| Compound | Space group | Method | Remark | Result |
|---|---|---|---|---|
| Mg2Ga2Te2Se3 | P-3m1 | r²SCAN+D3(BJ) | doubtful | arithmetic mean of the Voigt and Reuss shear moduli 13.19 GPa; stiffness matrix element C33 55.88 GPa; Poisson's ratio νH in the Hill approximation 0.347 |
| LaRuVSi2 | I-4m2 | PET-OMat-S (machine-learned potential) | - | arithmetic mean of the Voigt and Reuss shear moduli 14.40 GPa; E_Hill 41.48 GPa; stiffness matrix element C11 172.9 GPa; stiffness matrix element C12 85.95 GPa; stiffness matrix element C13 88.50 GPa; stiffness matrix element C33 174.6 GPa |
| BaLaMn2S5 | P4/mmm | MACE-MPA-0 (machine-learned potential) | - | arithmetic mean of the Voigt and Reuss shear moduli 18.53 GPa; E_Hill 50.16 GPa; stiffness matrix element C11 98.24 GPa; stiffness matrix element C12 72.22 GPa; stiffness matrix element C13 30.86 GPa; stiffness matrix element C33 73.16 GPa |
| Sc2OsAu | P4/mmm | PET-OMat-S (machine-learned potential) | - | arithmetic mean of the Voigt and Reuss shear moduli 53.98 GPa; E_Hill 140.9 GPa; stiffness matrix element C11 220.2 GPa; stiffness matrix element C12 78.61 GPa; stiffness matrix element C13 89.28 GPa; stiffness matrix element C33 145.4 GPa |
| C8H6S2 | P21/c | r²SCAN+D3(BJ) | - | arithmetic mean of the Voigt and Reuss shear moduli 3.01 GPa; E_Hill 8.28 GPa; Poisson's ratio νH in the Hill approximation 0.375 |
| Nb2Co3Mo | R-3m | SevenNet-0 (machine-learned potential) | - | arithmetic mean of the Voigt and Reuss shear moduli 59.23 GPa; E_Hill 163.0 GPa; stiffness matrix element C11 317.9 GPa; stiffness matrix element C12 180.2 GPa; stiffness matrix element C13 170.8 GPa; stiffness matrix element C33 295.2 GPa |
| TaTi2C | Cmmm | PET-OMat-S (machine-learned potential) | - | arithmetic mean of the Voigt and Reuss shear moduli 87.90 GPa; E_Hill 221.7 GPa; Poisson's ratio νH in the Hill approximation 0.261; vL (polycrystal) 5.737 km s⁻¹; speed of sound (shear waves, polycrystal) 3.261 km s⁻¹; Debye characteristic temperature from elastic data 442.6 K |
| FeCo7 | Cmmm | PET-OMat-S (machine-learned potential) | - | arithmetic mean of the Voigt and Reuss shear moduli 88.21 GPa; E_Hill 227.1 GPa; total energy with respect to the Fm-3m structure 0.40 meV atom⁻¹; Poisson's ratio νH in the Hill approximation 0.287; vL (polycrystal) 5.774 km s⁻¹; speed of sound (shear waves, polycrystal) 3.156 km s⁻¹ |